DFT results

PtCuGa4 (P4/mmm), (101) surface, 13.5 Å film / GGA-PBEsol / electronic DOS in a window of about ±0.2 eV centered on the Fermi energy 0.389 states/eV per atom
Al$_7$Ga$_2$W$_2$(010) surface (#12), 12.2 Å thin film / r²SCAN / work function 4.1 eV
Bi$_2$TeSe$_3$Cl$_8$ (#1) / HSE06+D3 / mixing energy relative to BiTe$_2$Cl$_4$ and BiSe$_2$Cl$_4$ in the P$\bar{1}$ structure -13.12 meV atom⁻¹
Ta4Mo3 (C2/m), (100) surface, 15.2 Å film / EAM (force field) / E$_{surf}$ 2.6 J/m2
AlZn$_4$Ti$_5$(110) surface (#123), 7.9 Å thin film / HISS (remark: doubtful) / work function 3.8 eV
Cs2NbBr2I4 (I4/mmm), neutral Br interstitial, 36-atom cell, from the pure elements / HSE (remark: doubtful: it includes the strain energy of another functional's geometry) / defect formation energy 0.2 eV
MgZn2F6 (P-31m), (10-10) surface, 8.8 Å film / HSE / conduction band minimum below the vacuum level 2.7 eV
NiAs-type AlP (#194), Ir incorporated on the Al sublattice (Ir$_\text{Al}$), dopant: Ir, 4.17% / r2SCAN+SOC / electronic DOS in a window of about ±0.4 eV centered on the Fermi energy 0.123 states/eV per atom